Calculated properties

Mg4CsPAs2 (P4/mmm, #123), -2% isotropic strain within the (100) plane by HSE06 -> calculated band gap E_g 1.83 eV
W3MoSe8 (P-6m2), +1.2% biaxial strain in the (0001) plane by HSE06 -> calculated band gap E_g 1.18 eV
FeCuC5N6O (I4mm), -1.2% biaxial strain in the (001) plane by HSE06 -> calculated band gap E_g 4.01 eV
HgNa2SiS4 (I-42m, #121), lattice parameters set to Ag2HgSiS4 values by MS1 -> calculated band gap E_g 1.82 eV
BiAg2SbSe4 (P2/m, #10) by GW (G₀W₀@HSE06) -> calculated band gap E_g 0.33 eV
Mn2Al (Fmmm) by rev-vdW-DF2 -> calculated band gap E_g 0.00 eV
In2AuAg (Amm2, #38), lattice parameters set to AgZnIn2 values by r2SCAN+SOC -> calculated band gap E_g 0.00 eV
PbMnSeTe (Pmn21, #31) by HSE06 (remark: not the ground state) -> calculated band gap E_g 0.86 eV